DFT results

When a neutral Ag interstitial in Cs2ScAgF6 in Fm-3m (40-atom cell, from the pure elements) is calculated with PBEsol, the formation enthalpy is 4.3 eV.
We ran vdW-DF-C09 on a neutral Pt interstitial in Zr4IrPt in P4/mcc (24-atom cell, from the pure elements) (remark: doubtful: it includes the strain energy of another functional's geometry) and found that its formation enthalpy is 0.2 eV.
When a neutral N-site vacancy (VN) (3-fold site) in SrMg2WN4 in Pmn21 (32-atom cell, from the pure elements) is calculated with HSE06 (remark: doubtful: it includes the strain energy of another functional's geometry), the formation enthalpy is 3.7 eV.
When a neutral Pt interstitial in BaPt4Pd8 in C2/m (26-atom cell, from the pure elements) is calculated with PBEsol, the formation enthalpy is 2.0 eV.
When a neutral Hf antisite on the Cu site (HfCu) in MgHfCuZn in F-43m (32-atom cell, from the pure elements) is calculated with PBEsol, the formation enthalpy is 1.9 eV.
When a neutral Nb antisite on the Co site (NbCo) (site 6 of 6) in Nb3MoCo8 in Cm (36-atom cell, from the pure elements) is calculated with r2SCAN (remark: doubtful: it includes the strain energy of another functional's geometry), the formation enthalpy is 0.2 eV.
When a neutral Pt self-interstitial (Pt_i) in PtS (platinous sulfide) in P42/mmc (under +1.5% of biaxial strain in the (001) plane, 32-atom cell, Pt-rich) is calculated with r2SCAN (remark: doubtful: it includes the strain energy of another functional's geometry), the formation enthalpy is 3.4 eV.
When a neutral P-site vacancy (VP) (site 4 of 7) in ordered In0.375Ga0.625P0.875As0.125 in Cm (32-atom cell, from the pure elements) is calculated with MACE-MPA-0+D3(BJ) (machine-learned potential), the formation enthalpy is 2.5 eV.
When a neutral P vacancy (site 1 of 2) in Cd2P2O7 in P-1 (44-atom cell, from the pure elements) is calculated with r2SCAN+D4 (remark: doubtful: it includes the strain energy of another functional's geometry), the formation enthalpy is 11.6 eV.
When a neutral Ge antisite on the Si site (GeSi) (site 2 of 2) in ordered Sn0.25Si0.25Ge0.5 in Pmc21 (32-atom cell, from the pure elements) is calculated with HSE06 (remark: doubtful: it includes the strain energy of another functional's geometry), the formation enthalpy is -0.1 eV.
We ran r2SCAN+rVV10 on a neutral Pd-site vacancy (VPd) (next to 8 Pd and 4 Pt) in RhPtPd6 in P4/mmm (32-atom cell, from the pure elements) and found that its formation enthalpy is 1.5 eV.
We ran PBEsol on a neutral Zn antisite on the Ru site (ZnRu) in Hf2RuZn in P4/mmm (32-atom cell, from the pure elements) and found that its formation enthalpy is 1.0 eV.